First-principles data

With HSE06, we obtain for N on O's site near the interface of amorphous HfO2 on amorphous InGa3Zn2O8 (5.5 Å into the amorphous HfO2 from interface 1, at a site bonded to 4 Hf, Fermi level at the VBM of amorphous InGa3Zn2O8, against N2 molecules and O2 molecules) (remark: one site in one model; not checked against measurements) a formation energy (charge 0) of 5.21 eV and a formation energy (charge -1) of 7.67 eV. Calculations on CH₂NC on the (001) face of Al/Cu-terminated η2-CuAl in the b < c < a setting with r2SCAN+rVV10//rev-vdW-DF2 (remark: the same calculation in rev-vdW-DF2 missed its lab check) yield a formation energy (against CH4(g), NH3(g) and H2(g)) of 3.63 eV. Calculations on Ti(CH₃)Cl₂ on the N/Ti-terminated (100) surface of TiN with RPBE//rev-vdW-DF2 (remark: the same calculation in rev-vdW-DF2 missed its lab check) yield a formation energy (against Ti(s), CH4(g), HCl(g) and H2(g)) of -2.43 eV. With rev-vdW-DF2, we obtain for Sc(cyclo[CCHCHCHCH])CpCl adsorbed on Sc/Si-terminated ScSi(010) (axes c < a < b) (remark: this method missed its lab check) a formation energy (against Sc(s), CH4(g), HCl(g) and H2(g)) of 5.01 eV. With r2SCAN+rVV10//rev-vdW-DF2, we obtain for Ir(CH₂CHCHCH)* on Ir(100) (remark: the same calculation in rev-vdW-DF2 missed its lab check) a formation energy (against Ir(s), CH4(g) and H2(g)) of 3.37 eV. Calculations on CHCCHCHO adsorbed on Pt(111) with RPBE//rev-vdW-DF2 (remark: the same calculation in rev-vdW-DF2 missed its lab check) yield a formation energy (against CH4(g), H2O(g) and H2(g)) of 6.74 eV. Calculations on adsorbed OH on Mo(110) with preadsorbed N(CH₃)₂ at 4.5 per nm² (slab cell with a surface area of 1.12 nm²) with RPBE//rev-vdW-DF2 (remark: the same calculation in rev-vdW-DF2 missed its lab check on clean surfaces) yield a formation energy (against H2O(g) and H2(g)) of -0.36 eV and a change in adsorption energy from the clean surface (positive if weaker) of 0.53 eV. With HISS, we obtain for interstitial O near the interface of amorphous Al2O3 on amorphous InGa3Zn2O8 (0.2 Å into the amorphous InGa3Zn2O8 from interface 1, bonded to 1 O at charge +2, bonded to 2 Ga + 2 Zn at charge -2, Fermi level at the VBM of amorphous InGa3Zn2O8, against O2 molecules) (remark: one site in one model; the defect moves or rebonds away from this site; not checked against measurements) a formation energy (charge 0) of 1.00 eV.